Calculated properties

bare α-Al2O3(0001), surface Al atom (bonded to 3 O, and to F of the adsorbate; 0.2 Å above the adsorbate-free surface's top heavy atom) beside reacted SiMe3F (split into C2H6FSi (on Al and O) and CH3 (on Al)), coverage 0.73 per nm² by PBEsol ΔSCF on r2SCAN+rVV10 geometries (remark: its lab check passed, but had no case like this; other products may be lower) -> Al 2p3/2 binding energy shift relative to the substrate peak 0.36 eV